Relaxed structures from a DFT study of a regular Si-O bond near the interface of SiO2 on 4H-SiC(11-20)

They can include metastable forms and reference structures, such as a clean host or a free molecule. Learned potentials proposed many of the starting structures, and made any amorphous part.

A reaction's end (C80H6O58Si106), relaxed in r2SCAN:
250
Lattice="10.6618 0 0 0 10.0772 0 0.455 0.5969 26.1351" pbc="T T T"
C 8.107 2.122 0.52
Si 2.805 0.163 0.615
C 2.824 2.086 0.585
C 6.421 9.527 0.61
Si 8.121 0.219 0.708
Si 4.572 5.196 0.715
C 4.551 7.085 0.655
C 10.05 7.23 0.738
Si 6.343 7.632 0.656
Si 1.019 2.641 0.763
Si 6.333 2.732 0.763
C 0.933 4.538 0.773
C 6.337 4.604 0.81
Si 9.921 5.361 0.779
C 1.087 9.522 0.751
Si 1.175 7.678 0.884
Si 9.021 2.738 2.132
Si 0.126 0.18 2.219
Si 5.448 0.159 2.155
Si 3.697 2.677 2.181
C 3.684 4.561 2.236
C 7.269 7.116 2.216
Si 3.719 7.721 2.245
Si 9.046 7.78 2.228
C 3.675 9.625 2.191
C 9.015 9.667 2.225
C 5.462 2.047 2.253
C 0.119 2.064 2.258
C 9.027 4.629 2.263
Si 1.911 5.171 2.282
Si 7.249 5.232 2.301
C 1.982 7.041 2.368
Si 2.801 0.176 3.743
C 2.794 2.068 3.737
C 8.133 2.097 3.716
C 6.356 9.625 3.72
Si 8.127 0.204 3.753
Si 1.012 2.689 3.789
Si 6.35 2.691 3.778
C 1.016 4.571 3.814
C 6.348 4.581 3.808
Si 4.577 5.208 3.777
Si 9.909 5.222 3.801
C 4.611 7.108 3.772
C 9.914 7.124 3.78
Si 1.035 7.728 3.819
Si 6.378 7.741 3.759
C 1.027 9.618 3.76
Si 0.132 0.177 5.305
Si 5.463 0.176 5.28
C 0.127 2.068 5.322
C 5.463 2.069 5.312
Si 3.684 2.692 5.289
Si 9.016 2.702 5.288
C 3.686 4.582 5.314
C 9.017 4.589 5.327
Si 1.912 5.212 5.335
Si 7.241 5.217 5.331
C 1.921 7.108 5.345
C 7.252 7.114 5.307
Si 3.698 7.733 5.305
Si 9.023 7.743 5.312
C 3.688 9.622 5.289
C 9.012 9.634 5.296
Si 2.797 0.176 6.834
Si 8.126 0.182 6.837
C 2.794 2.071 6.832
C 8.125 2.076 6.834
C 4.583 7.11 6.841
Si 6.357 7.737 6.84
C 1.019 9.625 6.848
C 6.35 9.625 6.829
Si 1.016 2.695 6.86
Si 6.347 2.696 6.851
C 1.021 4.584 6.869
C 6.351 4.585 6.863
Si 4.577 5.215 6.852
Si 9.908 5.219 6.858
C 9.912 7.116 6.851
Si 1.027 7.737 6.866
C 5.457 2.073 8.392
C 10.786 2.075 8.404
Si 3.679 2.694 8.374
Si 9.011 2.7 8.382
C 3.687 4.583 8.39
C 9.019 4.588 8.39
Si 1.912 5.216 8.403
Si 7.243 5.218 8.393
C 1.916 7.113 8.399
C 7.247 7.113 8.379
Si 3.692 7.734 8.375
Si 9.022 7.74 8.385
C 3.682 9.622 8.376
C 9.011 9.628 8.379
Si 5.458 10.255 8.375
Si 10.788 10.259 8.389
C 2.785 2.068 9.905
C 8.117 2.076 9.923
Si 6.34 2.697 9.937
C 1.025 4.587 9.944
C 6.356 4.585 9.934
Si 4.58 5.213 9.927
Si 9.912 5.219 9.92
C 4.587 7.107 9.902
C 9.918 7.115 9.92
Si 1.028 7.74 9.932
Si 6.362 7.738 9.913
C 1.009 9.632 9.933
C 6.342 9.627 9.918
Si 2.788 10.252 9.917
Si 8.12 10.257 9.917
Si 1.01 2.699 9.95
Si 3.664 2.689 11.437
C 7.274 7.115 11.443
Si 3.699 7.723 11.431
C 5.441 2.076 11.482
C 10.77 2.091 11.515
Si 8.999 2.702 11.462
C 3.691 4.572 11.465
C 9.029 4.59 11.454
Si 1.925 5.22 11.479
Si 7.251 5.218 11.464
C 1.923 7.115 11.463
Si 9.045 7.747 11.458
C 3.673 9.613 11.459
C 9.002 9.633 11.455
Si 5.439 10.261 11.457
Si 10.778 10.269 11.477
C 2.731 2.045 12.92
C 4.642 7.046 12.905
C 8.081 2.059 12.996
Si 6.327 2.697 13.04
C 6.37 4.58 13.02
Si 4.591 5.169 13.01
Si 9.942 5.245 12.967
C 9.947 7.127 13.003
Si 6.377 7.749 12.955
Si 1.066 7.756 13.014
C 0.993 9.632 13.017
C 6.3 9.639 12.991
Si 2.76 10.242 12.995
Si 8.079 10.24 12.989
Si 1.013 2.735 13.068
C 1.074 4.633 13.054
Si 3.566 2.603 14.442
Si 8.968 2.743 14.447
Si 3.852 7.689 14.405
C 9.027 4.624 14.47
Si 7.276 5.311 14.495
C 2.067 7.217 14.536
C 7.253 7.171 14.502
Si 9.01 7.719 14.525
C 3.715 9.53 14.488
C 8.981 9.573 14.472
Si 10.692 10.229 14.524
C 5.352 2.046 14.568
C 10.714 2.049 14.597
C 3.717 4.506 14.604
Si 1.984 5.34 14.597
Si 5.445 10.227 14.587
H 8.487 9.948 15.376
H 2.869 2.085 15.638
O 4.752 7.267 15.742
O 0.94 5.078 15.832
O 3.052 9.485 15.816
O 6.193 9.47 15.844
O 5.468 2.695 15.883
O 6.431 5.014 15.862
Si 9.979 5.333 15.909
O 9.689 6.944 15.852
O 0.555 9.473 15.876
O 8.441 2.357 15.965
O 0.326 2.453 16.008
Si 4.989 4.286 16.005
Si 6.29 7.822 15.981
Si 1.777 8.411 15.971
Si 9.663 2.828 16.963
O 9.549 4.453 17.207
O 1.655 7.592 17.349
O 4.362 4.589 17.447
O 6.943 7.473 17.428
H 1.482 4.403 17.52
H 1.915 3.011 17.944
O 9.606 2.059 18.344
O 1.538 3.825 18.293
Si 7.18 8.098 18.922
Si 4.552 4.255 19.013
Si 1.748 7.781 18.954
O 8.631 8.833 18.968
O 5.881 9.043 19.148
O 3.332 8.024 19.189
O 4.021 2.783 19.338
O 6.128 4.289 19.362
O 0.652 8.912 19.352
O 3.74 10.411 19.637
O 1.418 6.47 19.847
Si 9.302 2.095 19.927
O 3.789 5.324 19.924
Si 4.429 8.998 19.854
Si 9.851 9.188 20
O 7.754 2.417 20.209
O 7.199 7.06 20.153
Si 3.318 1.708 20.29
O 1.723 1.911 20.292
O 9.69 0.639 20.458
O 10.173 3.181 20.735
Si 6.871 3.678 20.667
Si 2.476 5.673 20.793
Si 1 2.952 21.297
O 7.747 4.846 21.341
O 1.771 4.365 21.403
O 9.744 8.379 21.386
O 4.61 8.61 21.41
Si 7.183 6.331 21.6
O 3.727 1.745 21.846
O 5.788 3.255 21.769
O 3.02 6.585 22.031
O 5.669 6.333 22.186
Si 4.413 7.338 22.39
Si 5.013 2.198 22.689
O 8.122 6.99 22.74
O 1.008 2.29 22.791
Si 9.004 8.34 22.815
O 5.93 0.92 22.983
O 8.015 9.573 23.126
Si 7.218 0.657 23.92
O 8.1 2.025 23.928
O 4.412 7.884 23.909
O 10.145 8.271 23.968
O 4.55 2.886 24.062
O 10.051 3.787 24.051
Si 0.864 3.132 24.158
O 2.233 4.017 24.337
O 7.595 4.561 24.433
Si 8.654 3.308 24.743
Si 3.643 3.667 25.125
Si 3.965 8.352 25.375
Si 10.307 8.981 25.403
O 6.486 10.472 25.374
O 4.319 5.099 25.53
Si 7.768 5.799 25.499
O 7.448 7.424 25.461
O 0.972 9.958 25.524
O 3.876 9.993 25.478
O 9.152 10.115 25.523
O 0.762 2.454 25.633
H 6.02 2.883 25.737
O 9.377 5.66 25.678
O 2.475 7.747 25.703
H 1.914 5.532 26.037

A reaction's end (C80H6O58Si106), relaxed in r2SCAN:
250
Lattice="10.6618 0 0 0 10.0772 0 0.455 0.5969 26.1351" pbc="T T T"
C 8.093 2.118 0.514
Si 2.796 0.161 0.609
C 2.814 2.081 0.562
Si 6.331 7.623 0.644
C 6.407 9.52 0.591
Si 8.104 0.214 0.707
Si 1.005 2.629 0.737
Si 4.557 5.191 0.712
C 4.542 7.079 0.651
Si 6.315 2.722 0.753
C 0.914 4.527 0.762
C 6.319 4.594 0.804
Si 9.905 5.352 0.782
C 10.05 7.221 0.754
C 1.084 9.515 0.756
Si 1.18 7.668 0.872
Si 5.427 0.144 2.142
Si 9 2.725 2.126
Si 0.107 0.165 2.215
C 0.099 2.049 2.234
C 5.44 2.032 2.239
Si 3.676 2.663 2.167
C 3.662 4.546 2.226
C 7.252 7.102 2.209
Si 3.702 7.707 2.239
Si 9.029 7.765 2.233
C 3.655 9.611 2.184
C 8.994 9.653 2.222
C 9.005 4.614 2.26
Si 1.889 5.153 2.275
Si 7.227 5.217 2.298
C 1.967 7.023 2.361
Si 2.772 0.156 3.733
Si 8.098 0.184 3.748
C 2.764 2.048 3.719
C 8.104 2.077 3.706
C 6.328 9.604 3.71
Si 0.982 2.668 3.774
Si 6.321 2.67 3.769
C 0.986 4.549 3.803
C 6.319 4.561 3.8
Si 4.547 5.188 3.771
Si 9.88 5.201 3.8
C 4.585 7.087 3.765
C 9.886 7.103 3.783
Si 1.007 7.706 3.81
Si 6.351 7.72 3.754
C 0.999 9.597 3.754
Si 5.426 0.149 5.271
Si 0.095 0.151 5.295
C 5.425 2.043 5.299
C 10.752 2.042 5.304
Si 3.646 2.666 5.276
Si 8.978 2.676 5.28
C 3.649 4.556 5.303
C 8.98 4.563 5.321
Si 1.875 5.185 5.327
Si 7.204 5.191 5.328
C 1.884 7.081 5.338
C 7.215 7.088 5.305
Si 3.662 7.706 5.295
Si 8.985 7.717 5.311
C 3.651 9.595 5.278
C 8.975 9.608 5.291
C 2.748 2.039 6.814
C 8.079 2.044 6.823
Si 0.97 2.663 6.846
Si 6.302 2.664 6.844
Si 4.532 5.182 6.843
C 4.538 7.077 6.829
C 9.865 7.084 6.85
Si 6.312 7.705 6.839
C 0.973 9.593 6.838
C 6.304 9.593 6.823
Si 2.751 10.222 6.82
Si 8.08 10.227 6.83
C 0.975 4.552 6.857
C 6.307 4.553 6.857
Si 9.862 5.187 6.855
Si 0.98 7.705 6.857
C 5.404 2.035 8.382
C 10.732 2.038 8.387
Si 3.626 2.657 8.36
Si 8.957 2.662 8.375
C 3.634 4.545 8.376
C 8.965 4.55 8.383
Si 1.859 5.179 8.393
Si 7.19 5.18 8.393
C 1.861 7.075 8.389
C 7.192 7.076 8.385
Si 3.637 7.696 8.357
Si 8.966 7.702 8.383
C 3.628 9.584 8.361
C 8.956 9.591 8.372
Si 5.404 10.216 8.369
Si 10.733 10.221 8.377
C 2.724 2.025 9.885
C 8.055 2.032 9.913
Si 0.949 2.656 9.936
Si 6.281 2.653 9.934
C 0.965 4.544 9.93
C 6.297 4.543 9.93
Si 4.521 5.168 9.915
Si 9.85 5.176 9.918
C 4.524 7.061 9.877
C 9.85 7.072 9.919
Si 0.96 7.697 9.92
Si 6.297 7.693 9.925
C 0.945 9.589 9.92
C 6.279 9.583 9.917
Si 2.726 10.21 9.898
Si 8.055 10.214 9.91
Si 3.6 2.64 11.42
C 3.627 4.521 11.448
C 8.962 4.539 11.448
Si 3.628 7.674 11.39
C 3.603 9.563 11.437
C 8.926 9.585 11.448
C 5.377 2.025 11.481
C 10.698 2.043 11.495
Si 8.928 2.653 11.457
Si 1.859 5.171 11.465
Si 7.185 5.169 11.469
C 1.848 7.067 11.45
C 7.192 7.065 11.473
Si 8.959 7.697 11.456
Si 5.373 10.207 11.461
Si 10.699 10.222 11.46
C 2.652 1.992 12.888
C 4.565 6.987 12.855
C 8.01 2.003 12.996
Si 0.937 2.681 13.047
C 6.309 4.532 13.025
C 1.002 4.577 13.032
Si 4.525 5.108 12.996
Si 9.867 5.189 12.965
C 9.838 7.071 12.995
Si 0.945 7.701 12.987
Si 6.302 7.688 13.019
C 0.902 9.579 12.996
C 6.229 9.574 13.004
Si 2.666 10.196 12.955
Si 8.005 10.181 12.99
Si 6.256 2.64 13.05
Si 3.66 7.642 14.252
Si 3.479 2.528 14.422
Si 8.9 2.685 14.449
C 3.611 9.469 14.43
C 8.971 4.562 14.478
Si 7.217 5.254 14.521
C 1.918 7.157 14.5
C 8.901 9.51 14.471
Si 10.606 10.176 14.506
C 5.263 1.954 14.566
C 10.645 1.991 14.579
C 3.651 4.43 14.577
Si 1.909 5.261 14.574
C 7.155 7.115 14.621
Si 8.934 7.652 14.556
Si 5.345 10.13 14.586
H 8.416 9.887 15.381
H 2.761 2.016 15.604
O 4.491 7.059 15.558
O 0.918 4.977 15.83
O 9.713 6.863 15.817
O 2.974 9.421 15.76
O 5.341 2.576 15.903
O 6.39 4.85 15.86
Si 9.97 5.251 15.908
Si 1.686 8.378 15.939
O 0.47 9.436 15.87
O 5.965 9.375 15.896
O 8.387 2.288 15.976
O 10.934 2.373 15.988
Si 4.924 4.179 15.977
H 4.008 6.72 16.317
Si 6.44 7.839 16.306
Si 9.627 2.749 16.951
O 9.546 4.373 17.215
O 7.742 8.124 17.302
O 4.31 4.596 17.403
O 1.708 7.637 17.371
O 5.675 7.096 17.602
H 4.778 7.348 17.853
O 9.658 2.028 18.363
Si 7.492 8.372 18.9
Si 4.65 4.337 18.963
Si 1.913 7.928 18.954
O 3.539 8.149 19.06
O 6.106 9.213 19.2
O 8.843 9.207 19.236
O 4.055 2.912 19.329
O 6.226 4.286 19.289
O 0.898 9.105 19.423
O 3.861 0.446 19.561
Si 4.611 9.142 19.809
O 3.923 5.455 19.854
O 1.597 6.628 19.865
Si 9.433 2.216 19.954
O 7.477 7.173 20.003
Si 3.383 1.795 20.236
O 1.796 2.043 20.217
Si 10.137 9.435 20.158
O 7.878 2.469 20.267
O 10.011 0.888 20.645
O 10.305 3.419 20.596
Si 6.945 3.728 20.638
Si 2.641 5.786 20.782
Si 1.088 3.084 21.235
O 1.928 4.461 21.335
O 7.807 4.928 21.256
Si 7.346 6.456 21.446
O 4.649 8.761 21.378
O 10.057 8.575 21.509
O 5.853 3.314 21.741
O 3.784 1.798 21.797
O 5.836 6.54 22.045
O 3.189 6.654 22.032
Si 4.552 7.472 22.352
O 8.307 7.047 22.599
Si 5.065 2.248 22.652
O 1.029 2.409 22.716
Si 9.132 8.406 22.812
O 5.979 0.966 22.951
O 8.072 9.591 23.111
Si 7.253 0.667 23.901
O 8.138 2.031 23.924
O 4.508 7.947 23.897
O 4.566 2.921 24.023
O 10.051 3.818 24.045
O 10.175 8.242 24.032
Si 0.868 3.175 24.126
O 2.241 4.047 24.323
O 7.59 4.563 24.422
Si 8.662 3.322 24.742
Si 3.648 3.673 25.104
O 6.496 10.469 25.345
O 7.428 7.414 25.441
Si 3.981 8.362 25.36
Si 10.304 8.978 25.441
O 4.316 5.104 25.519
Si 7.75 5.793 25.497
O 0.966 9.956 25.535
O 3.878 10.001 25.473
O 9.149 10.112 25.529
O 0.768 2.455 25.584
H 6.008 2.874 25.724
O 9.358 5.658 25.684
O 2.487 7.755 25.679
H 1.894 5.528 26.029

A reaction's end (C80H6O58Si106), relaxed in r2SCAN:
250
Lattice="10.6618 0 0 0 10.0772 0 0.455 0.5969 26.1351" pbc="T T T"
C 8.105 2.123 0.52
Si 2.805 0.165 0.616
C 2.823 2.087 0.584
C 6.42 9.528 0.61
Si 8.12 0.22 0.709
Si 4.571 5.197 0.715
C 4.551 7.087 0.657
C 10.051 7.231 0.738
Si 6.342 7.633 0.656
Si 1.019 2.643 0.765
Si 6.331 2.733 0.764
C 0.932 4.54 0.774
C 6.336 4.605 0.811
Si 9.92 5.362 0.78
C 1.087 9.523 0.753
Si 1.175 7.679 0.884
Si 9.02 2.739 2.132
Si 0.126 0.181 2.22
Si 5.448 0.159 2.156
Si 3.696 2.678 2.181
C 3.684 4.561 2.236
C 7.269 7.117 2.216
Si 3.718 7.722 2.246
Si 9.046 7.78 2.229
C 3.674 9.626 2.192
C 9.014 9.667 2.225
C 5.461 2.047 2.253
C 0.119 2.065 2.259
C 9.026 4.63 2.264
Si 1.91 5.172 2.283
Si 7.248 5.233 2.302
C 1.982 7.042 2.368
Si 2.8 0.176 3.744
C 2.793 2.068 3.737
C 8.132 2.097 3.717
C 6.356 9.625 3.72
Si 8.127 0.204 3.754
Si 1.011 2.689 3.79
Si 6.35 2.691 3.778
C 1.016 4.571 3.814
C 6.348 4.581 3.808
Si 4.576 5.208 3.778
Si 9.909 5.222 3.801
C 4.611 7.108 3.772
C 9.914 7.124 3.78
Si 1.035 7.728 3.82
Si 6.378 7.741 3.76
C 1.027 9.618 3.761
Si 0.132 0.176 5.305
Si 5.463 0.175 5.281
C 0.127 2.067 5.322
C 5.462 2.068 5.312
Si 3.683 2.691 5.289
Si 9.015 2.702 5.288
C 3.686 4.582 5.314
C 9.017 4.589 5.327
Si 1.912 5.211 5.335
Si 7.241 5.216 5.331
C 1.92 7.107 5.345
C 7.252 7.113 5.306
Si 3.698 7.732 5.305
Si 9.022 7.742 5.312
C 3.687 9.621 5.289
C 9.012 9.633 5.296
Si 2.797 0.175 6.834
Si 8.126 0.181 6.837
C 2.794 2.07 6.832
C 8.124 2.075 6.834
C 4.583 7.108 6.841
Si 6.357 7.736 6.84
C 1.019 9.624 6.848
C 6.349 9.624 6.829
Si 1.016 2.694 6.86
Si 6.347 2.694 6.851
C 1.021 4.582 6.869
C 6.351 4.584 6.863
Si 4.577 5.213 6.851
Si 9.908 5.218 6.858
C 9.912 7.114 6.851
Si 1.027 7.735 6.866
C 5.457 2.071 8.391
C 10.786 2.073 8.404
Si 3.679 2.692 8.374
Si 9.011 2.698 8.382
C 3.687 4.581 8.389
C 9.018 4.586 8.389
Si 1.913 5.214 8.402
Si 7.243 5.216 8.394
C 1.916 7.111 8.399
C 7.247 7.111 8.379
Si 3.692 7.732 8.375
Si 9.022 7.738 8.385
C 3.682 9.62 8.376
C 9.011 9.626 8.379
Si 5.458 10.253 8.375
Si 10.789 10.257 8.389
C 2.785 2.065 9.905
C 8.117 2.073 9.922
Si 1.011 2.697 9.95
Si 6.341 2.694 9.937
C 1.026 4.584 9.942
C 6.356 4.583 9.933
Si 4.581 5.211 9.926
Si 9.912 5.217 9.92
C 4.587 7.105 9.902
C 9.918 7.112 9.92
Si 1.028 7.737 9.932
Si 6.362 7.735 9.913
C 1.01 9.629 9.933
C 6.343 9.624 9.918
Si 2.788 10.249 9.918
Si 8.12 10.255 9.917
Si 3.665 2.686 11.437
C 7.275 7.111 11.443
Si 3.7 7.72 11.432
C 5.441 2.073 11.482
C 10.77 2.088 11.514
Si 8.999 2.698 11.462
C 3.692 4.569 11.464
C 9.029 4.586 11.453
Si 1.925 5.217 11.476
Si 7.252 5.214 11.464
C 1.924 7.111 11.463
Si 9.045 7.743 11.458
C 3.674 9.61 11.459
C 9.003 9.63 11.455
Si 5.439 10.258 11.457
Si 10.779 10.265 11.477
C 2.732 2.041 12.919
C 4.643 7.042 12.905
C 8.081 2.055 12.995
Si 6.327 2.693 13.04
C 1.075 4.629 13.049
C 6.371 4.576 13.02
Si 4.592 5.165 13.009
Si 9.943 5.24 12.965
C 9.948 7.122 13.003
Si 6.378 7.745 12.955
Si 1.068 7.752 13.014
C 0.994 9.628 13.016
C 6.301 9.636 12.992
Si 2.761 10.238 12.995
Si 8.079 10.235 12.989
Si 1.014 2.731 13.066
Si 3.564 2.598 14.444
Si 8.969 2.737 14.444
Si 3.853 7.685 14.407
C 9.026 4.618 14.469
Si 7.276 5.307 14.497
C 2.069 7.212 14.538
C 7.255 7.166 14.502
Si 9.012 7.713 14.525
C 3.715 9.526 14.489
C 8.983 9.567 14.472
Si 10.694 10.224 14.523
C 5.353 2.042 14.569
C 10.715 2.045 14.595
C 3.718 4.502 14.6
Si 1.987 5.335 14.591
Si 5.445 10.224 14.588
H 8.488 9.942 15.376
H 2.866 2.084 15.64
O 4.755 7.264 15.743
O 0.945 5.061 15.82
O 9.696 6.933 15.849
O 3.054 9.478 15.818
O 6.196 9.467 15.843
O 5.469 2.694 15.883
O 6.429 5.011 15.864
Si 9.988 5.321 15.901
O 0.554 9.466 15.875
O 0.328 2.446 16.005
O 8.442 2.352 15.962
Si 4.986 4.284 16.004
Si 6.293 7.819 15.98
Si 1.777 8.406 15.973
Si 9.668 2.813 16.958
O 9.562 4.445 17.208
O 4.35 4.593 17.442
O 6.95 7.474 17.428
O 1.652 7.593 17.357
H 1.661 4.115 17.475
O 9.6 2.056 18.343
O 1.46 3.982 18.409
H 0.847 4.699 18.602
Si 7.186 8.102 18.92
Si 4.546 4.267 19.011
Si 1.751 7.797 18.959
O 8.635 8.842 18.969
O 3.33 8.038 19.198
O 5.886 9.042 19.15
O 3.997 2.812 19.35
O 6.125 4.289 19.356
O 0.652 8.921 19.359
O 3.762 10.428 19.619
Si 9.305 2.1 19.927
O 3.806 5.356 19.922
O 1.42 6.48 19.859
Si 4.434 9.011 19.855
Si 9.851 9.198 20.005
O 7.758 2.425 20.213
O 7.212 7.062 20.151
Si 3.306 1.713 20.275
O 1.71 1.878 20.313
O 9.688 0.647 20.469
O 10.187 3.196 20.717
Si 6.866 3.682 20.664
Si 2.494 5.681 20.799
Si 1.007 2.944 21.298
O 7.745 4.849 21.337
O 1.785 4.361 21.382
O 9.744 8.384 21.388
O 4.607 8.624 21.412
Si 7.187 6.335 21.598
O 3.727 1.743 21.834
O 5.786 3.261 21.768
O 3.024 6.59 22.041
O 5.672 6.347 22.182
Si 4.418 7.35 22.391
Si 5.007 2.2 22.681
O 8.127 6.99 22.74
O 1.001 2.299 22.796
Si 9.004 8.343 22.817
O 5.928 0.926 22.981
O 8.011 9.574 23.127
Si 7.215 0.661 23.919
O 8.1 2.026 23.928
O 4.418 7.892 23.911
O 10.146 8.275 23.969
O 4.542 2.887 24.056
O 10.047 3.794 24.055
Si 0.859 3.14 24.163
O 2.23 4.024 24.338
O 7.592 4.564 24.434
Si 8.651 3.311 24.744
Si 3.641 3.669 25.123
Si 3.966 8.356 25.377
Si 10.308 8.983 25.404
O 6.485 10.475 25.375
O 4.32 5.099 25.529
Si 7.766 5.801 25.5
O 7.446 7.425 25.46
O 0.972 9.961 25.526
O 3.876 9.996 25.479
O 9.152 10.117 25.524
O 0.759 2.458 25.635
H 6.018 2.886 25.737
O 9.375 5.663 25.679
O 2.476 7.749 25.702
H 1.914 5.533 26.038

A reaction's end (C80H6O58Si106), relaxed in r2SCAN:
250
Lattice="10.6618 0 0 0 10.0772 0 0.455 0.5969 26.1351" pbc="T T T"
C 8.098 2.114 0.524
Si 2.802 0.151 0.615
C 2.822 2.072 0.568
C 6.412 9.516 0.6
Si 8.11 0.209 0.717
Si 1.011 2.62 0.744
Si 4.562 5.186 0.721
C 4.547 7.073 0.656
Si 6.336 7.618 0.651
Si 6.321 2.717 0.763
C 0.919 4.518 0.77
C 6.323 4.588 0.813
Si 9.911 5.344 0.792
C 10.055 7.212 0.761
C 1.089 9.506 0.762
Si 1.186 7.659 0.878
Si 9.007 2.718 2.136
Si 5.433 0.138 2.152
Si 0.114 0.157 2.222
C 0.106 2.041 2.242
C 5.447 2.025 2.248
Si 3.682 2.655 2.175
C 3.668 4.538 2.235
C 7.257 7.096 2.216
Si 3.707 7.699 2.246
Si 9.035 7.758 2.241
C 3.662 9.604 2.192
C 9 9.646 2.23
C 9.011 4.607 2.27
Si 1.895 5.145 2.283
Si 7.233 5.21 2.307
C 1.973 7.015 2.367
Si 2.779 0.147 3.741
C 2.771 2.04 3.728
C 8.111 2.069 3.715
C 6.335 9.597 3.719
Si 8.105 0.176 3.757
Si 0.989 2.66 3.782
Si 6.328 2.663 3.778
C 0.993 4.541 3.812
C 6.325 4.553 3.809
Si 4.553 5.18 3.78
Si 9.886 5.193 3.809
C 4.591 7.079 3.773
C 9.892 7.095 3.791
Si 1.014 7.698 3.818
Si 6.357 7.713 3.762
C 1.005 9.589 3.762
Si 0.102 0.142 5.304
Si 5.433 0.141 5.281
C 0.097 2.033 5.313
C 5.432 2.034 5.308
Si 3.653 2.657 5.285
Si 8.985 2.667 5.289
C 3.656 4.547 5.312
C 8.987 4.554 5.33
Si 1.882 5.176 5.336
Si 7.211 5.182 5.337
C 1.891 7.072 5.346
C 7.222 7.079 5.314
Si 3.669 7.698 5.305
Si 8.992 7.708 5.32
C 3.658 9.587 5.287
C 8.981 9.599 5.3
C 2.756 2.03 6.823
C 8.086 2.035 6.832
C 4.545 7.068 6.84
Si 6.319 7.695 6.849
C 0.98 9.584 6.847
C 6.311 9.584 6.832
Si 2.759 10.213 6.83
Si 8.087 10.218 6.839
Si 0.978 2.654 6.855
Si 6.309 2.654 6.854
C 0.983 4.543 6.866
C 6.314 4.544 6.866
Si 4.539 5.173 6.853
Si 9.87 5.178 6.864
C 9.873 7.074 6.859
Si 0.988 7.695 6.867
C 5.411 2.025 8.391
C 10.74 2.028 8.396
Si 3.633 2.647 8.369
Si 8.964 2.652 8.384
C 3.642 4.535 8.386
C 8.973 4.54 8.392
Si 1.867 5.169 8.403
Si 7.197 5.17 8.402
C 1.868 7.065 8.399
C 7.199 7.066 8.395
Si 3.645 7.686 8.37
Si 8.974 7.692 8.392
C 3.635 9.574 8.371
C 8.963 9.581 8.381
Si 5.411 10.206 8.379
Si 10.741 10.211 8.386
C 2.732 2.014 9.894
C 8.063 2.021 9.922
Si 0.957 2.646 9.944
Si 6.288 2.642 9.943
C 0.973 4.534 9.94
C 6.304 4.532 9.938
Si 4.529 5.158 9.926
Si 9.858 5.165 9.927
C 4.532 7.051 9.893
C 9.858 7.061 9.928
Si 0.969 7.687 9.93
Si 6.305 7.682 9.935
C 0.953 9.579 9.929
C 6.286 9.572 9.928
Si 2.734 10.199 9.909
Si 8.062 10.204 9.919
Si 3.608 2.63 11.429
Si 3.638 7.663 11.41
C 3.611 9.552 11.449
C 5.385 2.013 11.491
C 10.705 2.032 11.502
Si 8.936 2.642 11.466
C 3.636 4.511 11.458
C 8.97 4.528 11.457
Si 1.868 5.161 11.476
Si 7.192 5.157 11.477
C 1.858 7.056 11.461
C 7.2 7.054 11.483
Si 8.968 7.686 11.465
C 8.933 9.573 11.457
Si 5.379 10.195 11.473
Si 10.706 10.211 11.468
C 2.659 1.981 12.894
C 4.57 6.976 12.885
C 8.018 1.991 13.005
C 6.316 4.519 13.031
C 1.011 4.567 13.043
Si 4.532 5.097 13.008
Si 9.877 5.176 12.972
C 9.853 7.058 13.001
Si 0.959 7.691 12.998
Si 6.31 7.674 13.03
C 0.909 9.568 13.003
C 6.235 9.56 13.017
Si 2.672 10.186 12.966
Si 8.01 10.169 12.998
Si 6.263 2.626 13.06
Si 0.946 2.671 13.053
Si 3.671 7.638 14.289
Si 3.486 2.512 14.428
C 3.61 9.465 14.445
Si 8.908 2.672 14.456
C 8.98 4.549 14.485
Si 7.225 5.232 14.526
C 1.926 7.148 14.517
C 8.908 9.497 14.476
Si 10.613 10.167 14.511
C 5.271 1.937 14.575
C 10.654 1.982 14.583
C 3.656 4.417 14.583
Si 1.92 5.254 14.589
C 7.179 7.095 14.622
Si 8.951 7.638 14.555
Si 5.349 10.112 14.602
H 8.424 9.87 15.388
H 2.764 1.998 15.606
O 4.515 7.092 15.597
O 0.923 4.968 15.841
O 9.709 6.854 15.831
O 2.971 9.413 15.776
O 5.332 2.557 15.911
O 6.395 4.809 15.859
Si 9.978 5.242 15.914
O 5.969 9.342 15.908
O 0.469 9.431 15.877
O 8.4 2.274 15.986
O 0.284 2.367 15.991
Si 4.915 4.163 15.984
Si 1.682 8.368 15.955
Si 6.472 7.807 16.291
H 4.136 6.949 16.476
Si 9.642 2.742 16.955
O 9.546 4.366 17.221
O 7.724 8.182 17.341
O 4.28 4.526 17.412
O 1.669 7.633 17.386
O 5.719 6.903 17.499
H 6.33 6.351 18.001
O 9.69 2.031 18.372
Si 7.46 8.48 18.923
Si 4.599 4.288 18.972
Si 1.856 7.911 18.973
O 3.468 8.079 19.135
O 6.016 9.227 19.144
O 4.209 2.79 19.327
O 6.181 4.406 19.305
O 8.775 9.331 19.296
O 0.84 9.108 19.411
O 3.709 10.458 19.593
Si 4.536 9.107 19.797
O 3.772 5.323 19.863
O 1.498 6.619 19.887
Si 9.429 2.251 19.953
O 7.434 7.233 19.986
Si 3.382 1.784 20.243
O 1.826 2.183 20.2
O 7.861 2.525 20.201
Si 10.115 9.485 20.179
O 10.281 3.454 20.615
Si 6.932 3.776 20.617
O 10.025 0.94 20.672
Si 2.555 5.798 20.807
O 7.81 4.972 21.22
Si 1.062 3.129 21.268
Si 7.325 6.49 21.429
O 4.683 8.774 21.375
O 1.824 4.534 21.469
O 10.037 8.608 21.517
O 5.865 3.332 21.733
O 3.792 1.801 21.801
O 5.813 6.53 22.024
O 3.17 6.698 22.001
Si 4.543 7.485 22.34
Si 5.075 2.265 22.648
O 8.281 7.074 22.585
O 1.018 2.392 22.722
Si 9.12 8.421 22.822
O 5.986 0.985 22.956
O 8.065 9.604 23.127
Si 7.251 0.681 23.915
O 8.146 2.035 23.936
O 4.506 7.939 23.894
O 4.58 2.938 24.02
O 10.166 8.237 24.037
Si 0.873 3.162 24.135
O 10.06 3.818 24.058
O 2.247 4.029 24.335
O 7.597 4.564 24.428
Si 8.671 3.325 24.755
Si 3.657 3.667 25.111
O 7.434 7.41 25.448
Si 3.985 8.353 25.362
Si 10.307 8.97 25.448
O 6.498 10.476 25.357
O 4.317 5.1 25.53
Si 7.754 5.789 25.507
O 0.972 9.945 25.54
O 3.883 9.991 25.477
O 9.155 10.107 25.54
O 0.771 2.443 25.594
H 6.014 2.871 25.732
O 9.361 5.651 25.695
O 2.491 7.745 25.685
H 1.899 5.52 26.037
